Computed values

AlSc (Pm-3m), Fe in solid solution, chemical potentials bounded by the elemental phases or spontaneous vacancy formation, competing compounds not considered
functional: PBEsol on r2SCAN geometries
remark: the same calculation in r2SCAN missed its lab check; may not be converged with the cell's size; this route is in doubt
equilibrium activation energy of diffusion by Sc vacancies, from its most stable site (Sc-rich): 4.32 eV
equilibrium activation energy of diffusion by Sc vacancies, from its most stable site (Al-rich): 1.61 eV